Within rev-vdW-DF2//r²SCAN+rVV10, the reaction In (adatom) + Si (top layer) → In (top layer) + Si (adatom) (incorporation of an adatom) on clean Si(001)-2×1 at an in-plane strain of −1.5% (2.29 nm² supercell) (remark: not checked against measurements) is found to have a ΔE of incorporation (negative = energetically favorable) of 0.72 eV.